According to DFT (r2SCAN), a (100) slab of monoclinic Ba$_{3}$LaO$_{4}$ (C2/m, monoclinic) has a work function of 2.72 eV.

At the r2SCANh level, n = 3 Ruddlesden–Popper Sr$_{4}$Ti$_{3}$O$_{10}$ (remark: without LO-TO splitting) shows a highest phonon wavenumber at q = 0 (without LO–TO splitting) of 751 1/cm.

At the r2SCAN+rVV10 level, SrInBi (Pnma) shows a density of 6.56 g/cc, an E$_{hull}$ (compound itself excluded from the hull) of 15 meV per atom, a cohesive energy E$_{c}$ of 3.08 eV per atom and a DOS at E$_{F}$ of 0.17 per eV per atom.

At the DFT (r2SCAN) level, a (21$\bar{3}$1) slab of β-Nb$_{2}$N shows a surface formation energy of 2.68 J/m^2.

At the Boltzmann equation in r2SCAN+U level, rhombohedral Zn$_{3}$Cr$_{3}$O$_{8}$ (R$\bar{3}$m, rhombohedral) shows a relative contribution of phonon coherences to the lattice thermal conductivity at 300 K (BTE, r2SCAN+U) of 3.00 % and a mean fractional linewidth ⟨Γ/ω⟩ at T = 300 K from the r2SCAN+U phonon Boltzmann equation of 1.50 %.

At the hybrid DFT (HSE06) level, Ho3ScO6 (R-3) (remark: 4f levels left out) shows a theoretical band-gap energy of 6.14 eV.

According to DFT (r2SCAN), orthorhombic Ba$_{8}$Pt$_{5}$ (Amm2, orthorhombic) has an E$_{form}$ of -0.73 eV per atom.

At the DFT (r2SCAN) level, cubic Sc$_{4}$Rh$_{7}$Ge$_{6}$ (Im$\bar{3}$m, cubic) shows a magnetic moment of 0.00 μB per atom.

Experiment gives MgSe (phase not stated) a cohesive energy of 662 kJ/mol (heats of formation). Experiment gives MgSe (rock salt, Fm-3m) a density of 4.21 g/cm³. At the DFT (r2SCAN) level, zinc-blende MgSe (F-43m) shows a density of 3.26 g/cc, an E$_{hull}$ (compound itself excluded from the hull) of 5 meV per atom and a cohesive energy E$_{c}$ of 3.59 eV per atom.

At the hybrid DFT (HSE06) level, tetragonal Lu$_{2}$CuO$_{4}$ (I4/mmm, tetragonal) shows a frequency of the highest optical mode at Γ calculated with the HSE06 hybrid functional, neglecting LO–TO splitting of 642 1/cm, an absolute Raman efficiency of the dominant line above 50 cm⁻¹ at the HSE06 level of 20.6 10⁻⁹ per cm and steradian, a total Raman scattering efficiency above 50 cm⁻¹ (HSE06, LO modes excluded) of 51.3 10⁻⁹ per cm and steradian and an area of the most intense Raman band as a percentage of the total spectral area (HSE06) of 40 %.

At the r2SCAN+rVV10 level, hexagonal Gd$_{2}$Ni$_{2}$Cl (P6$_{3}$/mmc, hexagonal) shows a B$_{0}$ of 60 GPa.

At the DFT (r2SCAN) level, a (100) slab of half-Heusler DyNiBi (no spin) shows a surface formation energy of 1.21 J/m^2.

Measurements on Mn (bcc) find a work function of 4.1 eV. At the DFT (r2SCAN) level, a (110) slab of cubic Mn (Im$\bar{3}$m, cubic) shows a work function of 4.34 eV.

At the r2SCAN+rVV10 level, orthorhombic Cs$_{2}$WO$_{4}$ (Pnma, orthorhombic) shows a density of 5.38 g/cc, an E$_{hull}$ (compound itself excluded from the hull) of -113 meV per atom and a cohesive energy E$_{c}$ of 5.43 eV per atom.

According to hybrid DFT (HSE06), tetragonal La$_{2}$ZnO$_{4}$ (P4$_{2}$/ncm, tetragonal) has a theoretical minimum direct energy gap of 3.26 eV, a density of 6.87 g/cc and an E$_{hull}$ (compound itself excluded from the hull) of 89 meV per atom.

According to DFT (r2SCAN), a (102) slab of tetragonal BiZr$_{2}$O$_{2}$ (I4/mmm, tetragonal) has a work function of 3.63 eV.

At the Boltzmann equation in r2SCAN+rVV10 level, CaB2C6 (Fmm2) shows an off-diagonal fraction κ$_{OD}$/κ$_{L}$ at 300 K (BTE, r2SCAN) of 0.92 %, a ratio of maximum to minimum directional lattice thermal conductivity at 300 K from the Boltzmann transport equation with the r2SCAN functional of 7.22, a minimum over directions of the lattice thermal conductivity κ$_{l}$ at 300 K from r2SCAN Boltzmann transport of 11.06 W/mK, a r2SCAN Boltzmann-equation mean phonon linewidth relative to frequency at 300 K of 0.97 % and an average lattice thermal conductivity at 300 K from the Boltzmann transport equation with r2SCAN of 53.25 W/mK.

According to HSE06+D3, rhombohedral YBiTe$_{3}$ (R3m, rhombohedral) has an E$_{form}$ of -0.95 eV per atom.

According to hybrid DFT (HSE06), orthorhombic Au$_{2}$GeO$_{3}$ (Cmc2$_{1}$, orthorhombic) (temperature: 300) has a lattice part of the thermal conductivity parallel to c at 300 K (Boltzmann transport theory, HSE06 hybrid DFT) of 4.52 W/mK.

At the PBEsol, with HSE06's band energies level, trigonal Mg$_{2}$ZnP$_{2}$ (P3m1, trigonal) shows a percentage of hole resistivity due to acoustic phonon scattering (rounded to the nearest 5%) of 15 %, a hole momentum relaxation time of 19 fs, a hole mobility parallel to the c axis of a uniaxial crystal of 160 cm2/V·s, a full-matrix-element hole mobility along the axis where it is largest of 160 cm2/V·s, a magnitude of the Seebeck coefficient at a hole concentration of 10¹⁸ cm⁻³ in that model of 410 uV/K and a m*$_{DOS}$,h (HSE06 bands) of 0.72 m_0.

At the r2SCAN+rVV10 level, laitakarite (Bi$_{4}$Se$_{3}$) shows a spectral width of the hyperbolic region of 0.00 eV, a chroma in the L*a*b* color space of 6, a L* value of 78, a color coordinate a* of -1, a b* color value (+ yellow, − blue) of -5 and a flat-surface solar absorptance of 48 %.

According to DFT (r2SCAN), orthorhombic ZrFeAl (Cmcm, orthorhombic) has a density of 5.94 g/cc, an E$_{hull}$ (compound itself excluded from the hull) of 13 meV per atom, a cohesive energy E$_{c}$ of 5.05 eV per atom and a DOS at E$_{F}$ of 0.58 per eV per atom.

At the HSE06, on the structure from r2SCAN+U level, monoclinic Li$_{4}$Co$_{3}$Sn$_{3}$Nb$_{2}$O$_{16}$ (Cm, monoclinic) shows a high-frequency dielectric constant ε$_{∞}$ of 3.92.

According to strained cells' levels (r2SCAN, without spin-orbit coupling), chalcopyrite CuAlTe$_{2}$ has a hole deformation potential of 1.3 eV.

At the a model fitted to full electron-phonon transport (PBEsol, on bands fitted to HSE06's, with spin-orbit coupling) level, chalcopyrite CdSiP$_{2}$ shows a p-type PF_max of 11 μW/(cm K²).

In the lab, NaMg(SO4)F·2H2O (P21/m) shows a density of 2.42 g/cm³ (uklonskovite, measured specific gravity). At the hybrid DFT (HSE06) level, NaMg(SO4)F·2H2O (P21/m) shows a theoretical minimum direct energy gap of 7.14 eV, a density of 2.38 g/cc and an E$_{hull}$ (compound itself excluded from the hull) of 3 meV per atom.

According to DFT (r2SCAN), orthorhombic Gd$_{2}$Ni$_{2}$In (Cmmm, orthorhombic) has a density of 8.77 g/cc, an E$_{hull}$ (compound itself excluded from the hull) of -22 meV per atom, a cohesive energy E$_{c}$ of 4.43 eV per atom and a DOS at E$_{F}$ of 0.60 per eV per atom.

According to DFT (r2SCAN), a (001) slab of tetragonal MgTi$_{4}$Co$_{5}$ (P4/mmm, tetragonal) has a work function of 3.26 eV.

According to TASK, triclinic Rb$_{2}$Li$_{2}$SiO$_{4}$ (P$\bar{1}$, triclinic) has a theoretical band-gap energy of 6.89 eV.

At the DFT (r2SCAN) level, rhombohedral SrGa$_{2}$O(BO$_{3}$)$_{2}$ (R$\bar{3}$c, rhombohedral) shows an E$_{form}$ of -2.53 eV per atom.

At the hybrid DFT (HSE06) level, Ca2Ni3O8 (C2/m) (temperature: 300) shows a HSE06 BTE lattice thermal conductivity κ$_{L}$ in the best-conducting direction at 300 K of 25.51 W/mK, a HSE06-BTE average κ$_{lat}$ at 300 K with no isotope scattering of 21.37 W/mK, a relative contribution of four-phonon processes to the scattering of heat-carrying modes at 300 K, from the Boltzmann transport equation with HSE06 of 2.5 %, a thermal-conductivity-weighted median phonon mean free path at 300 K from HSE06 BTE calculations of 73.0 nm, a lattice contribution to the a-axis thermal conductivity at 300 K (HSE06 + BTE) of 15.43 W/mK and a HSE06 phonon thermal conductivity in the b direction at 300 K from Boltzmann transport theory of 22.53 W/mK.

According to r2SCAN+rVV10, a (100) slab of orthorhombic HCl has a surface formation energy of 0.09 J/m^2.